r²SCAN predicts that RbLiCl₂ (P4/nmm, no. 129) (ε_[001] = +2.4%, uniaxial) has a static ε_r of 7.
PBEsol predicts that Cs₂HgSiSe₄ (I-42m, no. 121) has a static ε_r of 10.
PBEsol+U+D3(BJ)-ATM predicts that VSbO₅ (P4/nmm, no. 129) (remark: doubtful: it relaxed to a cell whose proportions differ from the given one's by over 8%) has a static ε_r of 27.
r²SCAN predicts that BeZn4Se3Te2 (Imm2) (-1.5% uniaxial strain along [010], other dimensions held) has a static ε_r of 10.
PBEsol predicts that NaLiAg₂Sr₂S₄ (Cm, no. 8) has a static ε_r of 11.
r2SCAN+D3(BJ)-ATM gives SrAc₂S₂H₄ (I4/mmm, no. 139) a static ε_r of 13.
r²SCAN gives coesite (SiO₂) (C2/c, no. 15) ((100) in-plane biaxial strain of +1.2%) a static ε_r of 5. In the lab, unstrained SiO2 (amorphous, fused silica) shows a static permittivity of 3.78.
r²SCAN predicts that Ba₂CuAgO₃ (Cm, no. 8) has a static ε_r of 10.